Calculated properties

Within WC, Lu2TeSeH2 [P-6m2, hexagonal] (superlattice with a 1 + 1 repeat) is found to have an average electron effective mass of 0.23 m_0. TaNbPd10 [C2/m, monoclinic] was studied in r²SCAN, where its mean Nb-site bond distance (CN = 12) equals 2.756 Å. BaMn2Bi2 [P-3m1] was studied in HISS (remark: not the ground state; without LO-TO splitting), where its ω_max(Γ) equals 166 cm-1. Sn3Ge2C [I-4m2, tetragonal] ([001] axis strained uniaxially by +2%) was studied in revTPSS, where its N(E) within ~0.2 eV of E_F equals 0.166 states/eV per atom. Within r²SCAN, Ag2HgGeTe4 [I-42m, tetragonal] (biaxially strained by +1.5% in the (100) plane) is found to have a lowest ω_opt(Γ) (< 0 if imaginary) of 22.30 cm-1. TiNi4Au [F-43m] was studied in r²SCAN, where its volume equals 12.2 Å³/atom. Within HISS, SrRu2BGe2 [P4/mmm, tetragonal] is found to have a N(E) within ~0.2 eV of E_F of 0.244 states/eV per atom. Al5Sb2As3 [Cm, monoclinic] was studied in PET-OMAD-S (machine-learned potential), where its volume equals 25.2 Å³/atom.